Formula  System  Method  Remark  Result
m-HfO₂(001)/a-SiO₂ heterostructure  Hf atom (bonded to 6 O at 2.03 to 2.15 Å; 2.3 Å from the defect's centre; 6.2 Å into the monoclinic HfO2 from the other interface) at an O vacancy (charge +2; 5.9 Å into the monoclinic HfO2 from the interface) in a stack  r2SCAN ΔSCF on HSE06 geometries  atoms' shifts narrowly missed their lab check; one small model of the interface; the frozen core made Hf's shifts 21% too large in test molecules  Hf 4f chemical shift relative to the same atom in the absence of the defect 0.48 eV
monoclinic hafnium oxide  C–W defect pair (C_O–W_Hf), charge 0, on the O site with 3 Hf at 2.04 to 2.14 Å, atom: Hf with 6 O at 2.04 to 2.24 Å and 1 C at 2.20 Å, 2.2 Å from the defect  PBEsol ΔSCF on r2SCAN geometries  such values missed their lab check, which had only other elements; the frozen core may make Hf's shifts 10 to 20% too large  ΔBE(Hf 4f) vs. defect-free bulk -0.41 eV
HfO₂ on SiO₂/Si(110)  Hf atom (bonded to 5 O at 2.00 to 2.18 Å and 1 H at 2.04 Å; bonded to the added H; 4.0 Å into the amorphous HfO2 from the SiO2/HfO2 interface nearest the channel's lower face) at interstitial H (charge -1; 3.7 Å into the amorphous HfO2 from the SiO2/HfO2 interface nearest the channel's lower face) in a stack  PBEsol ΔSCF on HSE06 geometries  atoms' shifts narrowly missed their lab check; one small model of the interface; includes a wider rearrangement of the stack; without the defect, a final state kept from drawing electrons into an empty level; a final state kept from drawing electrons into an empty level; the frozen core made Hf's shifts 21% too large in test molecules  Hf 4f chemical shift relative to the same atom in the absence of the defect 0.12 eV; initial-state part of the defect-induced Hf 4f BE shift (same atom, with vs. without the defect) 0.28 eV; screening part of the defect-induced Hf 4f core-level shift (same atom, with vs. without the defect) -0.16 eV
a-HfO₂-coated a-In₂O₃  Hf atom (bonded to 6 O at 2.02 to 2.26 Å; 3.1 Å from the defect's centre; 3.6 Å into the amorphous HfO2 from the interface) at an O vacancy with added S (charge +6; 2.2 Å into the amorphous HfO2 from the interface) in a stack  r2SCAN ΔSCF on HSE06 geometries  atoms' shifts narrowly missed their lab check; one small model of the interface; includes a wider rearrangement of the stack; the frozen core made Hf's shifts 21% too large in test molecules  Hf 4f chemical shift relative to the same atom in the absence of the defect 1.12 eV